First-principles data

a bilayer of SnSSe (S-Sn-Se from the bottom) on ZrS2 with its upper layer shifted 5/12 of the cell's long diagonal from AbC CbA stacking, sites lettered from the bottom, anions in capitals, strained to a common lattice, AbC AcB is at 1/3 | r2SCAN+rVV10 (remark: not checked against measurements) | energy relative to AbC AcB stacking: 9.88 meV per unit cell | interlayer spacing between the facing atomic planes: 3.089 Å | electrostatic potential step (vacuum above minus below): 326.9 mV
amorphous Si3N4 with 4.3 NH2/nm² and 4.3 NH/nm², band of the rock of CH3 bonded to Si (the highest in wavenumber of 4 such; 3 modes per cell) at the reacting site after the step N-H* + SiMe3(NMe2) → N-SiMe3* + HNMe2, 1.2 nm² cell | rev-vdW-DF2 (remark: such values missed their lab check in r2SCAN+rVV10; one small patch, and a learned potential made the glass; the product may have lower forms) | harmonic wavenumber (intensity-weighted mean): 836 cm-1
YAG (Y3Al5O12), niobium at the aluminum position (NbAl), on the 16a site with 6 O neighbours at a mean 1.92 Å | DFT (r2SCAN) | distance from the Nb atom to its nearest neighbour, O (charge -2): 2.14 Å | displacement of the Nb atom from the lattice site (charge -2): 0.27 Å
atomic Ni adsorbed on Al/Ni-terminated NiAl(110) precovered with 4.3 Al(CH3) per nm², 0.94 nm² cell | rev-vdW-DF2 | shortest bond from adsorbate Ni to surface Al: 2.32 Å | shortest bond from adsorbate Ni to surface Ni: 2.64 Å
additional F atom in a-Ta4N, in one cell, at the highest saddle of the easiest endless path, with nearby atoms Ta 2.11, Ta 2.15, Ta 2.25, Ta 2.34 Å away, without zero-point energy | DFT (r2SCAN) (remark: not checked against measurements; for H in metallic glasses such barriers are mostly above the measured ones; a learned potential made the glass) | activation energy of permeation (per atom, from F2 gas): -1.02 eV | activation energy of diffusion: 2.51 eV
bixbyite Y2O3, boron interstitial defect (B_i) | DD-RSH-CAM (remark: a lower state may be missing; the host's gap may be too wide; this method missed its lab check) | transition level above valence band (0/-2): 6.10 eV | transition level below conduction band (0/-2): 0.98 eV
O at a subsurface interstitial site of Cu(111), the most weakly bound atom of an adsorbed layer of 9.9 O atoms/nm² (5 per cell), with the others left on the surface, most stable site 2.15 to 4.3 Å deep | r2SCAN+rVV10 on rescaled rev-vdW-DF2 geometries (remark: the same calculation in rev-vdW-DF2 missed its lab check on pure metals; the layer reconstructs the surface, and other reconstructions may be lower; a whole plane shifted sideways, so it may depend on the slab's size; metastable, as a structure with a displaced host atom lies lower; reference state: metastable, as a structure with a displaced host atom lies over 1 eV lower) | energy relative to O on the surface: -0.58 eV
amorphous mixed oxide of indium, gallium and zinc in the atomic proportions 2:1:3, O atom (bonded to 1 In and 3 Zn; 3.34 Å from the defect) at an O vacancy (charge 0; the missing O was bonded to 1 In and 3 Zn; nearest metals In at 1.4 Å, Zn at 1.9 Å, Zn at 2.0 Å, Zn at 2.2 Å and Zn at 3.2 Å) | LAK on r2SCAN geometries (remark: such values missed their lab check; a learned potential made the glass; the sign means little, as η is near 1) | quadrupole coupling C_Q of ¹⁷O: 0.85 MHz
an SnS-type monolayer of SnGeSeTe (Ge and Te above, Sn and Se below), in a form with the polar displacement turned along the zigzag axis, on the polar form's lattice | DFT (PBEsol) (remark: not checked against measurements) | energy relative to the polar form: 1.71 meV per 4-atom cell
interstitial B at the coincidence interface of C54 TiSi2(001) with two sheets of graphene, one solute atom per 0.59 nm², matched at 1:4 surface cells, rotated by 0.1°, graphene strained by -2.8% and -3.4%, with a the shortest axis and c the longest | r2SCAN+rVV10 (remark: not checked against measurements; an idealized interface, with no sites tried inside the graphene) | segregation energy from an interstitial site in bulk TiSi2 (negative if bound) (most stable site): -0.22 eV
C on Si's site near the interface of SiO2 on Si3N4, 1.8 Å into the amorphous SiO2 from interface 2, at a site bonded to 1 N + 3 O | hybrid DFT (HSE06) (remark: one site in one model; includes a wider rearrangement of the stack; its depth differs with its charge; this method missed its lab check) | transition level above valence band of amorphous Si3N4 (0/-2): 4.21 eV | transition level below conduction band of amorphous Si3N4 (0/-2): 0.23 eV | transition level above valence band of amorphous SiO2 (0/-2): 6.55 eV | transition level below conduction band of amorphous SiO2 (0/-2): 0.92 eV
wz-BeO with a cation-site Zn concentration of 25%, stress-free, one quasi-random Be36Zn12O48 cell | DFT-LDA (remark: not checked against measurements) | longitudinal sound speed along c at open circuit: 9.72 km/s